With rVV10, we obtain for a (001)-oriented film of VSi$_2$ (thickness ≈ 10 Å, Nb substituted for the outermost V) an electron work function of 3.90 eV.

Experiment gives InSe (R3m) a band gap of 1.32 eV (rhombohedral, indirect). Calculations on γ-InSe with GW (G₀W₀@PBE) yield a calculated electronic band gap of 0.77 eV.

With GGA-PBE, we obtain for the neutral C interstitial in IrAl (P3m1) (biaxially strained by -3% in the (0001) plane, cell of 32 atoms) a displacement d$_{max}$ of the most displaced host atom of 0.189 angstrom.

Calculations on a (110)-oriented film of Li (thickness ≈ 7 Å, Ca substituted for the outermost Li) with GGA-PBE yield an electron work function of 3.54 eV.